| compound | space group | system | functional | remark | result |
|---|---|---|---|---|---|
| Sr(OH)2 | Pnma | substitutional lanthanum on the strontium site | r2SCAN with HSE06 band edges | further charges may be stable | number of unpaired electrons in the +1 charge state 0.00; number of unpaired electrons in the 0 charge state 1 |
| monoclinic double perovskite Sr2YNbO6(001) | - | O termination above 2 Sr, from the bulk band edges | HSE06 | - | IP 5.2 eV |